Computed values

SiH(CH₃)₃ + CH₃SH → SiH(CH₃)₂(SCH₃) + CH₄ (gas-phase protonolysis); transition-state theory with Eckart tunneling on ωB97M-V//ωB97X-D3(BJ) (remark: this method missed its lab check on rates); common logarithm of the high-pressure limiting rate coefficient in cm³ molecule⁻¹ s⁻¹ at 100 °C: -44.8; common logarithm of the high-pressure limiting rate coefficient in cm³ molecule⁻¹ s⁻¹ at 200 °C: -38.4; common logarithm of the high-pressure limiting rate coefficient in cm³ molecule⁻¹ s⁻¹ at 300 °C: -34.2; common logarithm of the high-pressure limiting rate coefficient in cm³ molecule⁻¹ s⁻¹ at 400 °C: -31.2
one Se atom on free-standing graphene with a divacancy rebuilt as three pentagons and three heptagons, position: landing site; r²SCAN+rVV10 (remark: within the noise); harmonic wavenumber ν̃ of the 2nd highest guest mode (rigid membrane): 72 1/cm; harmonic wavenumber ν̃ of the 3rd highest guest mode (rigid sheet): 68 1/cm
θ-Al2O3 (C2/m), F on O's site next to F on O's site, charge +1, spin 1/2, on the O site with 3 Al at a mean 1.83 Å and the O site with 3 Al at a mean 1.79 Å, about C1 symmetry, nucleus: F with 3 Al at 1.85 to 2.12 Å, part of the defect, 1.85 Å from the atom with the most spin; r²SCAN on HSE06 geometries (remark: this charge is never the stable one; in a test radical the isotropic part was over 25% off the all-electron value); ¹⁹F isotropic hyperfine interaction A_iso: 733 MHz; ¹⁹F dipolar hyperfine coupling T (A∥ = A_iso + 2T): 54.5 MHz
CCHCC* dissociation into CCHC* and C* on Si-terminated HfSi(210), cell axes b < c < a; r²SCAN+rVV10//rev-vdW-DF2 (remark: not checked against measurements; the surface itself rearranges); reaction energy for separately adsorbed reactants and products: 0.38 eV
pristine monoclinic HfO₂(001), surface Hf atom (bonded to 5 O, and to P of the adsorbate; 0.9 Å below the adsorbate-free surface's top heavy atom) beside intact adsorbed PH3, coverage 0.95 × 10¹⁴ cm⁻²; PBEsol ΔSCF on r²SCAN+rVV10 geometries (remark: its lab check passed, but had no case like this; the surface is metastable, as it has a lower form; its calibration, in a metal, may not carry over; less sure for a transition metal in a compound); Hf 4f7/2 binding energy (referenced to the vacuum level of the adsorbate-free surface, calibrated to one measured line): 21.73 eV
amorphous InGaZnO4 (cooled at 3 K/ps), O atom (of a hydroxyl; neighbours Ga at 1.91 Å (which has 4 O), Ga at 1.93 Å (4 O); H at 0.980 Å; 0.98 Å from the defect) at interstitial H (charge -1; as a hydroxyl; nearest metals Ga at 2.4 Å, Ga at 2.4 Å, Zn at 2.6 Å, Ga at 3.2 Å and Ga at 3.3 Å); HSE06 on r²SCAN geometries (remark: such values missed their lab check; a learned potential made the glass; it may ionize in a larger cell; metals trap two of the electrons, and in HSE06 such forms are almost never as stable as charge +1); ¹⁷O NMR quadrupolar coupling parameter C_Q: 7.31 MHz; electric-field-gradient (EFG) asymmetry η: 0.66
amorphous In-Ga-Zn-O (In:Ga:Zn = 3:1:1), O atom (bonded to 3 In and 1 Ga; 3.94 Å from the defect) at interstitial H (charge -1; as H on metal; nearest metals In at 1.8 Å, In at 2.0 Å, Ga at 3.2 Å, Zn at 3.3 Å and Ga at 3.5 Å); HSE06 on r²SCAN geometries (remark: such values missed their lab check; a learned potential made the glass; usually not the lowest form at this charge); ¹⁷O NMR quadrupolar coupling parameter C_Q: -3.45 MHz
Si-I, Bi–N defect pair (Bi_Si–Nᵢ), total spin moment of 1 μB in the +1 charge state and 0 μB in the 0 charge state; HISS (remark: such values missed their lab check); emission linewidth at 0 K for electron capture by the +1 charge state: 0.14 eV
single-silanol-terminated (101) surface of α-cristobalite SiO₂ with a hydroxyl density of 4.9 nm⁻², etch step (*CH2)(*O)2SiF + CH3F(g) → (*CH2)(*O)SiF2 + *OCH3 (CH3F breaking the Si-O back bond; CH2 in place of one of the site's O neighbours), A_cell = 1.63 nm²; r²SCAN+rVV10; Si-F distance at the transition state (a bond that the reaction forms): 1.74 Å; O-C distance at the transition state (a bond that the reaction forms): 2.25 Å; fluorine–carbon separation in the transition state for the bond that breaks: 2.10 Å; silicon–oxygen separation in the transition state for the bond that breaks: 1.77 Å; ν_imag(TS) (lower bound): 421 1/cm
amorphous Ga2O3, Ga atom (with a share of the trapped electrons; neighbours O at 1.86, 1.97 and 1.97 Å; nearest metal Ga at 2.62 Å; 1.56 Å from the defect) at an O vacancy (charge 0; the missing O was bonded to 3 Ga; nearest metals Ga at 1.6 Å, Ga at 1.7 Å, Ga at 1.8 Å, Ga at 3.2 Å and Ga at 3.4 Å); LAK ΔSCF on r²SCAN geometries (remark: not checked against measurements; a learned potential made the glass); Ga 2p core-level binding energy shift relative to the Ga average in the defect-free film: -0.54 eV
AlCpCl2 adsorbed on Al-terminated NiAl(100); detailed balance with unit sticking on RPBE//rev-vdW-DF2 (remark: the same calculation in rev-vdW-DF2 missed its lab check on binding energies; an adsorbate's ring lies on the surface, and has nearly left its metal; some starts fell apart, so it may be short-lived); log₁₀ of the desorption rate coefficient in s⁻¹ at 200 °C: 0.6; log₁₀ of the desorption rate coefficient in s⁻¹ at 300 °C: 3.8; log₁₀ of the desorption rate coefficient in s⁻¹ at 400 °C: 6.0
substitutional Sc on the Ga site at the 180° domain wall lying in the (11-20) plane of wurtzite GaN, (11-20) armchair IDB, defect in the 0 charge state, 114 Å² of wall per defect, wall constrained to stay flat while moving; r²SCAN+rVV10 (remark: not checked against measurements); Ea for the wall step through the defect, easier direction: 2.066 eV; domain-wall step barrier through the defect, harder direction: 2.067 eV; overall barrier to wall passage through the defect, lower-barrier direction: 2.392 eV; overall energy barrier for the domain wall to pass the defect, harder direction: 2.404 eV; domain-wall motion barrier without the defect, for the same wall area: 2.263 eV
monoclinic ZrO₂, Hf–Ti defect pair (Hf_Zr–Ti_Zr), charge -2, spin 1, about C1 symmetry, nucleus: Ti with 7 O at 2.15 to 2.34 Å, part of the defect and with the most spin; r²SCAN on HSE06 geometries (remark: transition-metal guests' couplings missed their lab check; the orbital term is left out, and may be large; in a test radical the isotropic part was over 25% off the all-electron value); dipolar hyperfine constant T for ⁴⁷Ti (A∥ = a_iso + 2T): -2.65 MHz
beta-Si₃N₄, Mg–Si defect pair (Mg_Si–Si_N), defect charge +3, N site with CN = 3, host d(N–Si) = 1.73–1.74 Å; r2SCAN meta-GGA (remark: the vacancy's electrons may be shared out unevenly); Bader charge of one Si atom 2.1 Å from the defect center: 2.27 e; Bader charge of one Si atom 2.2 Å from the defect center: 2.28 e; ⟨q_Bader⟩ over 2 N atoms at 2.4 Å from the defect centre: -2.33 e; Bader charge of one N atom 2.5 Å from the defect center: -2.33 e; Bader charge of one N atom 2.6 Å from the defect center: -2.32 e; Bader charge of one Si atom 2.6 Å from the defect center: 3.04 e
adsorbate-free GaN(10-10), band of the Hf-Cl stretch of Cl bonded to Hf (one mode per cell) at the reacting site after the step HfCl4 → HfCl3* + Cl*, 1.0 nm² per periodic cell; GGA-PBEsol (remark: not checked against measurements; the product may have lower forms; less sure, as it couples to atoms that were held; rough, from few k-points); in-plane infrared intensity Ix + Iy per cell: 16 km/mol
clean rutile TiO₂(110), ordered monolayer of the carboxylic acid C13H10O2 (R-COOH → RCOO* + H*, R = biphenyl-4-yl, H* on a surface anion); r²SCAN+rVV10 on rev-vdW-DF2 geometries (remark: this kind of calculation missed its lab check; sensitive to the slab's thickness; at one density or more, not every molecule is bonded to the surface; at one density or more, protons moved, so the layer isn't quite the equation's product); surface density that minimises the energy per adsorbed molecule (2.61, 3.49 and 5.23 compared): 2.61 molecules/nm²
polar orthorhombic (Pca21) HfO2 with La on 6.25% of the cation sites and H on 3.12% of the anion sites, stress-free, one quasi-random Hf30La2O62H2 cell, uniform polarization reversal with the polar and spacer layers swapping roles; r²SCAN+rVV10; anion switching displacement relative to the cations (mean): 0.554 Å; path-averaged dynamical charge of the anion: -1.91 e
gaseous Al(NEt2)2, name: bis(diethylamido)aluminium; G0W0@ωB97X-D3(BJ)//ωB97X-D3(BJ) (remark: not checked against measurements); BE of occupied level 7 (levels counted from the highest, degeneracies grouped): 11.8 eV; BE of occupied level 8 (levels counted from the highest, degeneracies grouped): 12.1 eV; BE of occupied level 9 (levels counted from the highest, degeneracies grouped): 12.5 eV; BE of occupied level 10 (levels counted from the highest, degeneracies grouped): 13.0 eV; BE of occupied level 11 (levels counted from the highest, degeneracies grouped): 13.4 eV; BE of occupied level 12 (levels counted from the highest, degeneracies grouped): 13.7 eV
aqueous reaction [MoO(OH)₄]⁻ + HF → [MoOF(OH)₃(H₂O)]⁻; LC-ωPBE-D3(BJ)/SMD//B3LYP-D4 with no outer waters (remark: not checked against measurements, and ωB97M-V/SMD's mean absolute error on binding constants is 9.3 log units); decadic logarithm of Keq at 25 °C: 5.4
Ta(NMe2)5 adsorbed on bare TiN(111), ending in Ti, coverage 0.68 per nm², intact; vdW-DF2 (remark: the same calculation in r2SCAN+rVV10 missed its lab check; at best metastable, as a reacted form is lower in r2SCAN+rVV10); Ead (negative values indicate attraction to the surface): -0.71 eV
AlSb (F-43m) with C on 6.25% of the Al sites (1.1×10²¹ cm⁻³), periodic array of neutral dopants, at the undoped r2SCAN+rVV10 lattice, no spin-orbit coupling; LAK on r²SCAN geometries (remark: not checked against measurements; one dopant per cell can't show mixed charge states); number of free charge carriers in the host bands per impurity atom: 0.00
Ge(111) whose top Ge atoms each carry one Cl, after 21.7 O per nm² have adsorbed, reaction 1/2 O2(g) → O(surface), 1.25 nm² slab cell; RPBE//r²SCAN+rVV10 (remark: r2SCAN+rVV10 missed its lab check on metals; a rebuilt layer, which a real surface needn't reach); integral reaction energy at this coverage, averaged from zero coverage: -2.05 eV; average ΔE of reaction over the coverage range from 14.4 per nm² to the present coverage: -2.28 eV
amorphous Ga-Zn-O with Ga:Zn = 1:1, O atom (bonded to 1 Ga and 3 Zn; 3.89 Å from the defect) at an O vacancy (charge +2; the missing O was bonded to 2 Ga and 1 Zn; nearest metals Ga at 2.0 Å, Ga at 2.1 Å, Zn at 2.5 Å, Ga at 3.3 Å and Ga at 3.4 Å); r2SCAN meta-GGA (remark: not checked against measurements; a learned potential made the glass; without the cell's charged background, about 0.2 eV higher per unit of positive charge; with the core hole its sign may differ); initial-state O 1s core-level binding energy shift relative to the O average in the defect-free film: 0.57 eV; initial-state O 1s core-level binding energy shift relative to the same atom in the defect-free structure: -0.03 eV
ordered Hf₀.₅Zr₀.₅O₂ (Pc, No. 7), N–Ta defect pair (N_O–Ta_Hf), polar orthorhombic phase, Hf and Zr in alternate (001) planes, charge +2, at a 3-fold site of O, C1 symmetry, local vibrational mode: the only one; r2SCAN meta-GGA (remark: its lab check passed, but had no case like this; may lie within the host's longitudinal optical band); harmonic frequency: 814 1/cm; localised-mode wavenumber in the harmonic approximation for ¹⁵N rather than ¹⁴N on the defect's N site: 802 1/cm; ω_harm (¹⁶O→¹⁸O, one O at 1.54 Å from defect N): 800 1/cm
O(Al)2 dangling-bond defect near the a-Al₂O₃/ML-MoS₂ interface, 1.7 Å into the amorphous Al2O3 from interface 1, total charge 0, reaction: O-H + H′2 → O-H′ + HH′; RPBE + transition-state theory with a kT/h prefactor (remark: one path at one site in one model; an end point may not be fully relaxed; more than one step, with one saddle converged; not checked against measurements); log10 kr (s⁻¹, ZPE-corrected, T = 125 °C): 0.5; log10 kr (s⁻¹, ZPE-corrected, T = 400 °C): 5.8
clean (110) surface of molybdenum, band of the symmetric Mo-Si stretch of SiH bonded to four Mo (one mode per cell) at the reacting site after the step SiH2Cl* → SiH2* + Cl* (earlier: SiH2Cl2 dissociates at its bond to Cl), 1.1 nm² per periodic cell; rev-vdW-DF2 (remark: the product may have lower forms); ⟨d⟩ of the stretching bonds: 2.614 Å
Ti₃AlC(001)/monoclinic HfO₂(001)/Ti₃AlC(001), Ti atom (bonded to 1 O at 2.15 Å, 1 C at 2.15 Å, 1 B at 2.23 Å and 2 Al at 2.78 to 2.88 Å; bonded to the added B; in the electrode's outer plane) at interstitial B (0.6 Å outside the electrode's outer plane) in a stack; r²SCAN ΔSCF (remark: atoms' shifts narrowly missed their lab check; one small model of the interface; the stack's own moments are left out); Ti 2p3/2 XPS peak position in binding energy (EF = 0, calibrated to one measured peak): 454.46 eV; shift in the titanium 2p binding energy from its average in the interior of the electrode in the structure without the defect: 0.28 eV
NiCl2 adsorbed on Si-terminated NiSi2(111) precovered with 15.6 Ni per nm², 1.15 nm² cell; optB88-vdW//rev-vdW-DF2 (remark: the same calculation in rev-vdW-DF2 missed its lab check on clean surfaces); adsorption energy, with more negative values meaning stronger binding: -3.52 eV
CH₃CH₂OH(ad) → CH₃CH₂O(ad) + H(ad) on EtCp/Rh(111) (EtCp precoverage 1.9 × 10¹⁴ cm⁻²), slab cell with a surface area of 1.57 nm²; RPBE//rev-vdW-DF2 (remark: the reactant is unbound in this method, so this means little); activation energy (Ea) relative to the adsorbed reactant state: 0.96 eV
amorphous Ga-Zn-O with Ga:Zn = 2:1, Ga atom (bonded to 4 O at 1.79 to 1.99 Å), pristine structure from quench run 4; HSE06 on r²SCAN geometries (remark: such values missed their lab check; a learned potential made the glass); ⁷¹Ga quadrupolar coupling constant C_Q: -32.4 MHz
gas-phase ligand-exchange reaction (C5H5)Mo(CO)2(C3H5) + SiH(CH₃)₃ → (C5H5)Mo(CO)2H + Si(CH₂CHCH₂)(CH₃)₃; ωB97X-D3(BJ); length of the new molybdenum–hydrogen bond in the first reaction product: 1.67 Å; Mayer bond order of the new Mo-H bond in the first product: 0.80; Hirshfeld charge of Mo in the first product: 0.36 e; interatomic distance R(Si-C) of the newly created bond in the second product: 1.89 Å; Mayer's bond order for the new silicon-carbon bond in the second-listed product: 1.03; partial atomic charge of silicon in the second product (Hirshfeld method): 0.39 e
hydroxylated wurtzite ZnO(0001), with 5.6 bridging OH per nm², surface O atom (bonded to Zn, and to Ta of the adsorbate; 0.6 Å above the adsorbate-free surface's top heavy atom) beside the adsorbed product of the step O-H* + Ta(NMe2)5 → O-Ta(NMe2)4* + HNMe2, coverage 0.92 per nm²; r²SCAN on r²SCAN+rVV10 geometries (remark: the slab has an unscreened polarization field; the product may have lower forms); Bader atomic charge q(O) in the electronic ground state: -1.16 e; Q_Bader of O (final state, incl. core-hole charge): -0.73 e